Crystal & Symmetry & Method & Remark & Result \\
\hline
CuMnBr4 & P2/m & r2SCAN+U & the magnetic order is undecided & largest atomic moment 4.45 μB; magnetisation 0.00 T; size of the spin polarisation at Fermi level 0.0 %; lead of parallel spins over the best other order -2 meV per magnetic atom \\
monoclinic CsAgMnO3 & P21/m & hybrid DFT (HSE06) & - & largest atomic moment 2.61 μB; magnetisation 0.00 T; lead of parallel spins over the best other order -73 meV per magnetic atom \\